[BEEF-vdW] rhombohedral ordered Cd₀.₄Zn₀.₆S₀.₄Se₀.₆ [R3m, no. 160]: average electron effective mass = 0.11 m_e